DFT results

Compound & Symmetry & Case & Method & Remark & Change in the rigid work of separation per H atom (from the pure crystal's) [eV] & Peak traction (in rigid separation, estimated at r2SCAN's peak opening) [GPa] & Relative change in the peak traction (from the pure crystal's, estimated at r2SCAN's peak opening) [%] \\
\hline
Ir & Fm$\bar{3}$m & (100) cleavage with H occupying interstitial sites on the fracture plane, 13.54 H per nm² or 1 per primitive cell of the plane, neutral cell, cut between atomic planes 1.92 Å apart & RPBE on rescaled r2SCAN geometries & not checked against measurements & -1.80 & 18.9 & -55.2 \\